DFT results

We ran r2SCAN ΔSCF on r2SCAN+rVV10 geometries on an F atom (bonded to N; one of 3 alike) of intact adsorbed NF3 on Ru(0001), with a quarter layer of O in hcp hollows (2×2) (coverage 0.99 per nm²) (remark: its lab check passed, but had no case like this; at best metastable, as a reacted form is lower) and found that its core-level F 1s binding energy (from the Fermi level, calibrated to one measured line) is 686.21 eV.
When the reaction Si2H5* → SiH* + SiH4(g) (elimination from an adsorbed fragment; the group's SiH3 leaves with one of its own H atoms) at two bonded surface atoms (Si-Si2H5 and Si-H) on otherwise H-covered Si(110) (1.25 nm² cell) is calculated with HSE06-D3(BJ)//r2SCAN+rVV10 (remark: not checked against measurements; no saddle was found), the activation barrier is 2.21 eV.
We ran RPBE on r2SCAN geometries on the recoil ejection of N from the surface of TiN(100) surface without adsorbates (kick 25° from the outward normal at a random open azimuth to the N atom, which has 5 N-Ti bonds to the surface and is outermost, 0.71 nm² cell at 0 K) (remark: not checked against measurements) and found that its frozen-atom removal energy (to take neutral N far away with every atom frozen) is 7.87 eV.
When gaseous In(iPr)3 (name: triisopropylindium) is calculated with binary-encounter-Bethe (BEB) theory on Hartree-Fock orbitals with an ωB97M-V threshold (remark: not checked against measurements), the peak total electron-impact ionization cross section is 29.3 Å² and the electron energy at the peak of the ionization cross section is 74 eV.
We ran r2SCAN meta-GGA on substitutional Si on Al sites at the NiAl(110)/TaN(0001) interface (WC-type TaN, Ta-terminated) (one solute per 1.51 nm² of interface, lattice-matched at 13:20 surface cells with a 16.1° twist, mismatch strain of 1.5% and -0.6% taken up by TaN) (remark: not checked against measurements; an idealized interface, with no sites tried inside the TaN) and found that its segregation energy from a substitutional site in bulk NiAl (negative if bound) (most stable site) is -0.79 eV.
When an isolated system of one neutral nickel atom and one neutral strontium atom (most stable electronic state found, E = 0 for the dissociated atoms) is calculated with scalar-relativistic r2SCAN (remark: not checked against measurements), the interaction energy (0.6 Å apart) is 958.4 eV, the interaction energy (0.7 Å apart) is 538.7 eV, the interaction energy (0.8 Å apart) is 300.1 eV, the interaction energy (0.9 Å apart) is 173.7 eV, the interaction energy (1 Å apart) is 103.9 eV and the interaction energy (1.1 Å apart) is 63.22 eV.
When t-phase HfO2 (P42/nmc) with 6.25% Pb (cation-site basis) and 3.12% compensating O vacancies (O-site basis) (relaxed lattice parameters and positions (zero stress), one Hf30Pb2O62 SQS, no configurational averaging) is calculated with HSE06 on r2SCAN+rVV10 geometries (remark: not checked against measurements; the tetragonal cell is distorted, and is tetragonal only on average), the theoretical band gap (counting any defect levels) is 4.73 eV.
When a Ga atom (bonded to 4 O at 1.81 to 1.91 Å) in InGaZnO4 in a low-density amorphous state at 4.75 g/cm³ (defect-free, melt-quenched sample 5) is calculated with r2SCAN meta-GGA (remark: such values missed their lab check; a learned potential made the glass), the quadrupole coupling C_Q of ⁷¹Ga is 12.5 MHz and the field-gradient asymmetry η is 0.52.
We ran ωB97M-V without VV10//ωB97X-D3(BJ) on gaseous MoMe(CO)2 (name: dicarbonyl(methyl)molybdenum) (remark: not checked against measurements) and found that its mean static electronic polarizability is 13.6 Å³.
We ran HSE06 hybrid DFT on interstitial hydrogen near the interfaces of Si3N4 with the two polar faces of Al0.25Ga0.75N (5.4 Å into the amorphous Si3N4 from interface 2, the N face, (000-1), of Al0.25Ga0.75N against Si3N4, bonded to 1 N at charge +1, bonded to 1 Si at charge -1, Fermi level at the VBM of Al0.25Ga0.75N, against H2 molecules) (remark: one site in one model; not converged with the cell's size; not checked against measurements) and found that its formation energy (charge -1) is 3.43 eV.
We ran transition-state theory on r2SCAN+rVV10 on Mo(C6H6)2 adsorbed on a full inhibitor layer of acetic acid (bound by AcOH + OH* → C2H3O2* + H2O; 3.4 per nm²) on a-SiO2 (4.1 OH/nm²) (surface cell area 1.45 nm²) (remark: not checked against measurements; a structure isn't fully relaxed; one patch of a glass that a learned potential made; the slab has a lower form; with estimated vibrations) and found that its Arrhenius activation energy of molecular desorption (250 °C) is 0.59 eV, its log10 of the prefactor of molecular desorption in s⁻¹ (250 °C) is 16.4, its log10 of the rate constant of molecular desorption in s⁻¹ (150 °C) is 9.4, its log10 of the rate constant of molecular desorption in s⁻¹ (250 °C) is 10.8 and its log10 of the rate constant of molecular desorption in s⁻¹ (350 °C) is 11.7.
We ran HSE06 on r2SCAN geometries on an In atom (bonded to 5 O; 3.51 Å from the defect) at an O vacancy (charge +2; the missing O was bonded to 1 Ga and 2 Zn; nearest metals Zn at 2.0 Å, Ga at 2.1 Å, Zn at 2.3 Å, In at 3.5 Å and Ga at 3.6 Å) in a-In–Ga–Zn–O with cation ratio In:Ga:Zn = 4:2:3 (remark: such values missed their lab check, which had only other elements; a learned potential made the glass) and found that its quadrupole coupling C_Q of ¹¹⁵In is 164 MHz.
We ran r2SCAN meta-GGA on Sc2AlSi2 in No. 127 (r²SCAN geometry) and found that its product ρλ of resistivity and mean free path (constant mean free path, along a) is 22.9 ×10⁻¹⁶ Ω m², its product ρλ of resistivity and mean free path (constant mean free path, along c) is 20.6 ×10⁻¹⁶ Ω m² and its product ρλ of resistivity and mean free path (constant mean free path, from the conductivity's mean over directions) is 22.1 ×10⁻¹⁶ Ω m².
When an isolated system of one neutral vanadium atom and one neutral lutetium atom (lowest-lying state found, unrestricted orbitals) is calculated with scalar-relativistic PBE0 (remark: unlike r2SCAN's), the net number of unpaired spins (1.3 Å apart) is 2, the net number of unpaired spins (1.4 Å apart) is 2, the net number of unpaired spins (1.5 Å apart) is 2, the net number of unpaired spins (1.6 Å apart) is 2 and the net number of unpaired spins (2 Å apart) is 6.
We ran rev-vdW-DF2 on SiCl2N(C(CH3)(NCH3))(CH3)* → SiClN(C(CH3)(NCH3))(CH3)* + Cl* on the Si-terminated IrSi(011) surface (b < a < c) and found that its Si-Cl distance in the transition state (breaking bond) is 2.33 Å, its magnitude of the transition state's imaginary frequency (rigid slab) is 35 cm-1, its net Bader charge on the adsorbate in the transition state is 0.02 e and its zero-point correction to the forward barrier is -0.01 eV.
We ran optB88-vdW//rev-vdW-DF2 on the surface step CH2NC* + O* → CHNC* + OH* on the (111) face of molybdenum (remark: the same calculation in rev-vdW-DF2 missed its lab check) and found that its activation barrier from the separately adsorbed reactants is 1.08 eV.
We ran r2SCAN-D4//PBE0-D3(BJ) on the gas-phase reaction LaCp2(SH) → LaCp2 + SH (remark: not checked against measurements) and found that its bond dissociation enthalpy at 298 K is 385.4 kJ/mol.
When the recoil ejection of Cl from the surface of hydroxylated monoclinic HfO2(-111), with 2.3 terminal OH and 2.3 bridging OH per nm², then modified (OH replaced by Cl: 0.8 per nm²) (kick along the outward normal to the Cl atom, which has 3 Cl-Hf bonds to the surface and is outermost, 1.31 nm² cell at 0 K) is calculated with r2SCAN meta-GGA (remark: not checked against measurements), the frozen-atom removal energy (to take neutral Cl far away with every atom frozen) is 5.51 eV.
We ran ωB97M-V/SMD//B3LYP-D4 on Si-Cl bond breaking in Si(OH)3-Cl (etchant: HF, solvent: water) (with 3 extra water molecules treated explicitly, 1 mol L⁻¹ etchant, direct pathway involving no adduct) (remark: this method missed its lab check) and found that its Gibbs energy of the reactant complex relative to the separated reactants (25 °C) is 18.5 kJ/mol, its Gibbs energy of the transition state relative to the separated reactants (Si-F forms, Si-Cl breaks and 2 H transfers, 25 °C) is 46.1 kJ/mol and its Gibbs energy of the product complex relative to the separated reactants (25 °C) is -30.9 kJ/mol.
When gaseous Y(OH)3⁻ (doublet, anion of: trihydroxoyttrium) is calculated with ωB97X-D3(BJ) (remark: a structure keeps a stray imaginary mode), the zero-point energy is 0.930 eV and the highest harmonic wavenumber is 4026 cm-1.
When interstitial O in cristobalite-like GeSe2 in I-42d is calculated with r2SCAN+rVV10, the distance from the O atom to its nearest neighbour, Ge (charge +2) is 1.82 Å and the distance from the O atom to its nearest neighbour, Ge (charge -2) is 1.83 Å.
When CH3C(C)OH on Ir(211) is calculated with optB88-vdW//rev-vdW-DF2 (remark: the same calculation in rev-vdW-DF2 missed its lab check), the formation energy (against CH4(g), H2O(g) and H2(g)) is 2.15 eV.
When the splitting of surface-bound COOH into surface-bound CO2 and one hydrogen adatom on the nickel/silicon-terminated (010) face of NiSi (b the shortest axis, c the longest) is calculated with RPBE//rev-vdW-DF2, the activation barrier from the adsorbed reactant is 0.57 eV.
When dissociative electron attachment to gas-phase VO2Cl yielding VOCl⁻ + O is calculated with r2SCAN-D4//ωB97X-D3(BJ) (remark: not checked against measurements), the thermochemical threshold energy at 0 K is 4.04 eV.
When a Zn atom (neighbours O at 2.03, 2.04, 2.08 and 2.20 Å; H at 1.74 Å; nearest metal Zn at 2.87 Å; 1.74 Å from the defect) at an O vacancy holding one H (charge +1; as H on metal; the missing O was bonded to 2 In and 2 Zn; nearest metals In at 2.1 Å, Zn at 2.2 Å, Zn at 2.6 Å, In at 2.6 Å and Zn at 3.3 Å) in amorphous In-Zn mixed oxide with a molar In-to-Zn ratio of 2:1 is calculated with r2SCAN ΔSCF (remark: not checked against measurements; a learned potential made the glass; without the cell's charged background, about 0.2 eV higher per unit of positive charge), the core-level Zn 2p binding-energy shift (relative to its element's mean in the defect-free film) is -0.01 eV.
When [Fe(CN)6]³⁻(aq) (octahedral, doublet, ligand bound by 6 C; ligand, in any protonation state: cyanide) is calculated with ωB97M-V/SMD//B3LYP-D4 with 12 explicit outer waters, the total intrinsic atomic orbital charge on the outer waters is -0.56 e.
We ran r2SCAN meta-GGA on an O atom (bonded to 3 In and 1 Zn; 3.09 Å from the defect) at an O vacancy (charge +2; the missing O was bonded to 3 In; nearest metals In at 2.5 Å, In at 2.5 Å, In at 2.5 Å, In at 3.3 Å and Zn at 3.4 Å) in a-In–Ga–Zn–O with cation ratio In:Ga:Zn = 2:1:2 (remark: not checked against measurements; a learned potential made the glass; includes a lasting rearrangement of the glass; without the cell's charged background, about 0.2 eV higher per unit of positive charge; with the core hole its sign may differ) and found that its initial-state O 1s binding-energy shift (relative to its element's mean in the defect-free film) is 0.39 eV and its initial-state O 1s binding-energy shift (relative to the same atom without the defect) is 0.27 eV.
We ran DFT (PBEsol) on Nb on Ti's site next to a vacancy of Ti in C54 TiSi2 in Fddd (in the lowest form on its migration path) (remark: a rival form or path lies close; not checked against measurements) and found that its relaxation volume is -1.9 Å³.
When the gas-phase dissociative electron attachment e⁻ + CrBr3 → CrBr2 + Br⁻ is calculated with B2GP-PLYP-D3(BJ)//ωB97X-D3(BJ) (remark: not checked against measurements), the thermochemical threshold energy at 0 K is -0.92 eV.
When Sc_Al at the (11-20) prismatic stacking fault in AlN in No. 186 (1/2[1-101] translation, in the 0 charge state) is calculated with r2SCAN meta-GGA, the Bader charge of Sc (on the site nearest the fault plane) is 1.89 e, the distance from Sc to its nearest atom (on the site nearest the fault plane) is 2.034 Å, the Bader charge of Sc (far from the fault) is 1.88 e, the distance from Sc to its nearest atom (far from the fault) is 2.039 Å and the relaxation volume (far from the fault) is 7.2 Å³.
We ran r2SCAN meta-GGA on an O atom (bonded to 2 In and 1 Ga at 1.85 to 2.26 Å) in a-In–Ga–Zn–O with cation ratio In:Ga:Zn = 2:1:1 (defect-free, melt-quenched sample 4) (remark: such values missed their lab check; a learned potential made the glass) and found that its quadrupole coupling C_Q of ¹⁷O is 5.28 MHz and its field-gradient asymmetry η is 0.30.
When Mo(CO)6 adsorbed on a full inhibitor layer of 1,3-dimethylimidazol-2-ylidene (bound by IMe → C5H7N2* + ½ H2; 3.4 per nm²) on W (110), bare (1.48 nm² supercell, gas pressure 10 Pa) is calculated with transition-state theory on optB88-vdW//r2SCAN+rVV10 (remark: not checked against measurements; with estimated vibrations), the log10 of the equilibrium fractional coverage by the intact molecule, ignoring reactions (250 °C) is -6.7.